osmium in P63/mmc, hexagonal, N_i migration by RPBE on rescaled r²SCAN geometries (remark: the same calculation in r2SCAN missed its lab check on diffusivities; reaching this path from the most stable site may cost more) -> activation energy for migration along [001] neglecting zero-point energy 1.10 eV, diffusion barrier along [001] with r2SCAN zero-point correction 1.07 eV